Calculated properties

reaction Ru(acac)3* → Ru(acac)2* + acac* on Ru(0001) precovered with 1.3 acac per nm², 1.59 nm² cell, acac: acetylacetonate by optB88-vdW//rev-vdW-DF2 (remark: the same calculation in rev-vdW-DF2 missed its lab check on clean surfaces' barriers; the barrier may be too high, as the path starts above the reactants' lowest state; DFT didn't follow the whole path; the clean surface's value is doubtful) → energy of the transition state less that on the clean surface, both relative to the gas 1.07 eV